Simulation summary

compound	symmetry	case	method	remark	smallest-magnitude principal value of the ¹⁷⁷Hf hyperfine tensor [MHz]	¹⁷⁷Hf principal hyperfine coupling constant (middle by magnitude) [MHz]	¹⁷⁷Hf HFC principal value A_ii (greatest in magnitude) [MHz]
monoclinic HfO2	P21/c	Br on O's site, charge 0, spin 1/2, on the O site with 3 Hf at a mean 2.08 Å, about C1 symmetry, nucleus: Hf with 7 O at 2.04 to 2.28 Å, 3.05 Å from the atom with the most spin	hybrid DFT (HSE06)	hardly checked against measurements for such a metal; the orbital term is left out, and may be large; the isotropic part lacks core polarization	-8.33	-24.1	-29.9